With DFT-PBEsol, we obtain for ordered Sc$_{0.5}$Ga$_{0.5}$N (R3m, No. 160) an atomic volume of 13 Å^3/atom.

With DFT (LDA), we obtain for half-Heusler LiInGe (F-43m) an atomic volume of 20 Å^3/atom.